{"formula": "Cs4KCuO2Se", "sg": "P4/mmm, No. 123", "case": "bromine-for-selenium substitution (Br(Se)), 1/4 substitution", "xc": "SevenNet-0 (machine-learned potential)", "substitutional energy [eV]": -1.09}
{"formula": "(0 1 0) Cd4HgSeTe4 surface", "sg": "Imm2, No. 44", "case": "film 11.4 angstroms in thickness", "xc": "HSE06 hybrid DFT", "calculated bandgap energy [eV]": 1.52}
{"formula": "(10-10) NbMnAs surface", "sg": "P-62m, No. 189", "case": "film 16.7 angstroms in thickness", "xc": "r2SCAN meta-GGA", "remark": "not the ground state; doubtful", "E_surf [J/m^2]": 1.38}
{"formula": "Ba2Sr4TiO8", "sg": "I4/mmm, No. 139", "xc": "SevenNet-l3i5+D3(BJ) (machine-learned potential)", "compression modulus [GPa]": 86}
{"formula": "Zr2Ta3C5", "sg": "I4/mmm, No. 139", "xc": "MACE-MPA-0 (machine-learned potential)", "remark": "without LO-TO splitting", "maximum zone-center phonon frequency (no LO-TO splitting) [cm^-1]": 620}
{"formula": "Nb5MoSn2", "sg": "P-4m2, No. 115", "xc": "MACE-MPA-0 (machine-learned potential)", "elastic stiffness constant C44 [GPa]": 60.98, "Poisson's ratio (Voigt–Reuss–Hill average)": 0.300}
{"formula": "PdAu3In3Sn3", "sg": "P3m1, No. 156", "xc": "r2SCAN meta-GGA", "unit cell dimension a [Å]": 4.457, "unit cell dimension c [Å]": 13.33}
{"formula": "Ti2Co2Ni2GaAl", "sg": "P-4m2", "xc": "r2SCAN meta-GGA", "density of states within about 0.4 eV of the Fermi energy [states/eV per atom]": 0.317, "spin polarisation near the Fermi level [%]": 38.92, "maximum site-projected spin moment [μB]": 1.413}
{"formula": "VFe2Pt3", "case": "slab model of the (110) surface, ~8 Å thick ({110} of the parent tetragonal lattice), outermost Fe replaced by Mn", "xc": "GGA-PBEsol", "remark": "doubtful", "mean NN distance [Å]": 2.641, "vertical distance between the top and bottom atoms [Å]": 5.952, "distance from a substituted site to the nearest host atom in the film [Å]": 2.670}
{"formula": "Pb2SnS2Se", "sg": "P1, No. 1", "case": "chlorine-for-selenium substitution (Cl(Se)) (next to 3 Pb and 3 Sn), 1/6 substitution", "xc": "HSE06 hybrid DFT", "remark": "doubtful: it includes the strain energy of another functional's geometry", "substitutional energy [eV]": 0.05}
{"formula": "(0 0 1) NbNi4 surface", "sg": "Imma, No. 74", "case": "film 6.1 angstroms in thickness", "xc": "HSE06 hybrid DFT", "density of states within about 0.2 eV of the Fermi energy [states/eV per atom]": 0.753}
{"formula": "(0 1 0) Sn5BiSe6 surface", "sg": "C2/m, No. 12", "case": "film 6.2 angstroms in thickness", "xc": "PET-OMat-S (machine-learned potential)", "remark": "doubtful", "E_surf [J/m^2]": 0.36}
{"formula": "Sr2Bi2O5", "sg": "P2_1/c, No. 14", "case": "neutral bismuth monovacancy (V(Bi)), 36-site supercell", "xc": "GGA-PBEsol", "net spin magnetic moment per cell [μB]": 1, "maximum site-projected spin moment [μB]": 0.692}
{"formula": "RuAsO4", "sg": "I4_1md, No. 109", "case": "neutral arsenic monovacancy (V(As)), 24-site supercell", "xc": "r2SCAN meta-GGA", "mean radial shift ⟨Δr⟩ of the defect's first neighbours (negative if inward) [Å]": 0.194, "maximum change in position of a host atom [Å]": 0.285}
{"formula": "La3Rh2NiSn3", "sg": "P-62m, No. 189", "xc": "GGA-PBEsol", "V/N [A^3/atom]": 21.9}
{"formula": "(1 1 0) ordered Mg2.5Zn0.5Ag2 surface", "sg": "P4/mmm, No. 123", "case": "film 9.4 angstroms in thickness", "xc": "GGA-PBEsol", "density of states within about 0.2 eV of the Fermi energy [states/eV per atom]": 0.374}
{"formula": "YScZnIn", "sg": "F-43m, No. 216", "case": "neutral indium monovacancy (V(In)), 32-atom supercell, referenced to the pure elements", "xc": "GGA-PBEsol", "ΔE_f [eV]": 1.92}
{"formula": "(10-11) ordered YGa1.5Al1.5 surface", "sg": "R-3m, No. 166", "case": "film 10.4 angstroms in thickness", "xc": "r2SCAN+rVV10", "calculated bandgap energy [eV]": 0.00}
{"formula": "PtAl4Si", "sg": "R-3m, No. 166", "case": "neutral silicon self-interstitial (Si(i)), 24-site supercell", "xc": "HSE06 hybrid DFT", "remark": "doubtful", "density of states within about 0.4 eV of the Fermi energy [states/eV per atom]": 0.213}
{"formula": "(1 1 0) Zr5Zn surface", "sg": "P4/mmm, No. 123", "case": "film 4.5 angstroms in thickness", "xc": "HSEsol", "density of states within about 0.2 eV of the Fermi energy [states/eV per atom]": 0.955}
{"formula": "ScZrRuAg", "sg": "P4mm", "xc": "r2SCAN meta-GGA", "density of states within about 0.2 eV of the Fermi energy [states/eV per atom]": 0.781, "mean carrier speed at the Fermi energy [10⁵ m/s]": 3.553}
{"formula": "W3MoS2Se6", "sg": "Cm, No. 8", "case": "tantalum-for-tungsten substitution (Ta(W)) (next to 6 Se), 1/6 substitution", "xc": "vdW-DF-cx", "remark": "doubtful: it includes the strain energy of another functional's geometry", "substitutional energy [eV]": -0.69}
{"formula": "(1 0 0) ordered Hg0.6Zn0.4Te surface", "sg": "Imm2, No. 44", "case": "film 4.5 angstroms in thickness", "xc": "PET-OMAD-S (machine-learned potential)", "E_surf [J/m^2]": 0.18}
{"formula": "PtZn3", "case": "slab model of the (100) surface, t ≈ 8 Å, outermost Pt atoms replaced with Ni", "xc": "HISS", "remark": "doubtful", "density of states within about 0.2 eV of the Fermi energy [states/eV per atom]": 0.247}
{"formula": "Cu4MnTe4", "sg": "I-42m", "case": "Fe substituting for Mn, 1 in 4", "xc": "GGA-PBEsol", "density of states within about 0.4 eV of the Fermi energy [states/eV per atom]": 0.416, "spin polarisation near the Fermi level [%]": 38.15, "net spin magnetic moment per cell [μB]": 13.09, "maximum site-projected spin moment [μB]": 3.551}
{"formula": "Ta7MoSi4", "sg": "Immm, No. 71", "case": "short dopant–dopant distance", "xc": "r2SCAN meta-GGA", "shortest Mo–Mo distance [Å]": 2.807}
{"formula": "La2Rh2Pd", "case": "slab model of the (100) surface, ~9 Å thick, indexed on the ordered crystal's axes, outermost La replaced by Lu", "xc": "GGA-PBEsol", "WF [eV]": 3.85}
{"formula": "Mg4La4Bi3SbO2", "sg": "Amm2", "xc": "MACE-MPA-0 (machine-learned potential)", "enthalpy of formation [eV per atom]": -1.31}
{"formula": "YSi2", "case": "(110) film, about 8 Å thick, with Lu for the outermost Y", "xc": "r2SCAN meta-GGA", "WF [eV]": 3.95}
{"formula": "LiScPdSn", "sg": "F-43m, No. 216", "case": "neutral tin monovacancy (V(Sn)), 32-site supercell", "xc": "TM", "calculated highest occupied to lowest unoccupied eigenvalue gap [eV]": 0.000}
{"formula": "(10-10) NaGeP surface", "sg": "P6_3mc, No. 186", "case": "film 12.5 angstroms in thickness", "xc": "BEEF-vdW", "calculated direct band gap [eV]": 0.822}
{"formula": "MoPtNi2", "sg": "Pnma, No. 62", "case": "aluminum-for-platinum substitution (Al(Pt)), 1/8 substitution", "xc": "N12", "remark": "doubtful: it includes the strain energy of another functional's geometry", "substitutional energy [eV]": 0.07}